crystal, case, theory, remark, s-projected atomic spin population (PAW sphere) [electrons], p contribution to the atom's net spin in its projector augmented-wave (PAW) sphere [electrons], d-orbital spin population in the atom's PAW sphere [electrons]
amorphous-phase InGaZnO4, "Zn atom (neighbours O at 1.91, 1.93, 1.96 and 2.00 Å; nearest metal Zn at 2.96 Å; 6.22 Å from the defect) at interstitial H (charge 0; as H on metal; nearest metals Zn at 1.6 Å, In at 2.0 Å, Zn at 2.5 Å, Zn at 2.7 Å and Ga at 3.0 Å)", LAK on r²SCAN geometries, a learned potential made the glass; the structure isn't a minimum in HSE06; this form is never the stable one in HSE06, -0.001, 0.000, 0.013